Q: What does optB88-vdW//rev-vdW-DF2 give for the surface step Al(CH<sub>3</sub>)<sub>2</sub>Cl(ads) → Al(CH<sub>3</sub>)Cl(ads) + CH<sub>3</sub>(ads) on Al/Rh-terminated RhAl(110) with a preadsorbed Cl coverage of 5.9 nm⁻² (1.01 nm² cell) (remark: the same calculation in rev-vdW-DF2 missed its lab check on clean surfaces' barriers; the layer rearranges into a higher form than its reference, and a lower one may exist; an adsorbed state may be short-lived; the barrier may be too high, as the path starts above the reactants' lowest state)?
A: The activation energy from the adsorbed reactant is 0.33 eV.

Q: What does RPBE//rev-vdW-DF2 give for SiF(CH<sub>3</sub>)<sub>3</sub>* dissociation into SiF(CH<sub>3</sub>)<sub>2</sub>* and CH<sub>3</sub>* on Pt(111) (remark: the reactant is unbound in this method, so this means little)?
A: The activation energy from the adsorbed reactant is 1.44 eV.

Task: estimate the RPBE//rev-vdW-DF2 result for the reaction SiCl3CH3* → CH3* + SiCl3* on Co(0001) (remark: the path may rise further; only an estimate, as no saddle converged; further bonds break past the saddle; the reactant is unbound in this method, so this means little).
Answer: activation energy from the adsorbed reactant 1.79 eV

Task: estimate the r²SCAN+rVV10//rev-vdW-DF2 result for the decomposition of CH<sub>3</sub>CN* to CH<sub>2</sub>CN* + H* on the Al/Co termination of CoAl(110) in the presence of preadsorbed aluminum (14.3 atoms/nm²) (0.91 nm² cell) (remark: the same calculation in rev-vdW-DF2 missed its lab check on clean surfaces' barriers; the slab's lower magnetic state isn't used).
Answer: activation energy from the adsorbed reactant 1.11 eV, reverse reaction barrier with respect to separately adsorbed products 1.42 eV, saddle-point energy with respect to the gaseous reactant -0.39 eV and difference in gas-referenced transition-state energy between the covered and clean surfaces (covered − clean) 0.62 eV